First-principles data

Formula & Symmetry & Theory & Computed band gap [eV] \\
\hline
YAlAs2 & #156 & hybrid DFT (HSE06) & 0.95 \\